Calculations on aqueous [Pt(C3H4N2)(OH)(H2O)2]⁺ (square planar, singlet, ligand bound by 1 ring N, protonated at ring N; ligand, in any protonation state: imidazole) with ωB97M-V/SMD//B3LYP-D4 with no outer waters yield an IAO charge on Pt of 0.85 e, an intrinsic atomic orbital charge on the imidazole ligand of 0.33 e, a q_IAO(OH ligand) of -0.57 e, a mean IAO fragment charge per aquo ligand of 0.19 e and a q_IAO(most positive H) of 0.449 e.
Calculations on [PtCl(OH)4(H2O)]⁻ dissolved in water (S = 0 state in an octahedral environment) with ωB97M-V/SMD//B3LYP-D4 with no outer waters yield an IAO charge on Pt of 1.64 e, an intrinsic atomic orbital (IAO) partial charge of the Cl ligand of -0.59 e, a net charge of the inner-sphere water molecule in the intrinsic atomic orbital basis of 0.19 e, an IAO group charge averaged over the hydroxide ligands of -0.56 e and a q_IAO(most positive H) of 0.442 e.
With ωB97M-V/SMD//B3LYP-D4 with no outer waters, we obtain for the [Pt(C2H8N2)(H2O)2]²⁺ complex in water (square planar, singlet, ligand bound by 2 amine N; ligand, in any protonation state: ethylenediamine) an IAO charge on Pt of 0.83 e, an intrinsic atomic orbital charge on the ethylenediamine ligand of 0.76 e, a mean IAO fragment charge per aquo ligand of 0.21 e and a q_IAO(most positive H) of 0.452 e.
Calculations on the aqueous [Pt(C6H5N3)(OH)(H2O)2]⁺ ion (square planar, singlet, ligand bound by 1 ring N, protonated at ring N; ligand, in any protonation state: benzotriazole) with ωB97M-V/SMD//B3LYP-D4 with no outer waters yield an IAO charge on Pt of 0.87 e, an intrinsic atomic orbital charge on the benzotriazole ligand of 0.30 e, a mean IAO fragment charge per aquo ligand of 0.20 e, a q_IAO(OH ligand) of -0.57 e and a q_IAO(most positive H) of 0.450 e.
With ωB97M-V/SMD//B3LYP-D4 with no outer waters, we obtain for [PtCl3(OH)2(H2O)]⁻ dissolved in water (S = 0 state in an octahedral environment) (remark: a species may have a lower form) an IAO charge on Pt of 1.45 e, a mean partial charge per chlorine ligand in the intrinsic atomic orbital basis of -0.54 e, an IAO group charge averaged over the hydroxide ligands of -0.51 e, a net charge of the inner-sphere water molecule in the intrinsic atomic orbital basis of 0.19 e and a q_IAO(most positive H) of 0.444 e.
With ωB97M-V/SMD//B3LYP-D4 with no outer waters, we obtain for [Pt(SO4)(H2O)3] (solvent: water) (square planar, singlet, ligand bound by 1 sulfuryl O; ligand, in any protonation state: sulfate) an IAO charge on Pt of 0.93 e, a SO4 ligand charge (IAO) of -1.53 e, a mean IAO fragment charge per aquo ligand of 0.20 e and a q_IAO(most positive H) of 0.455 e.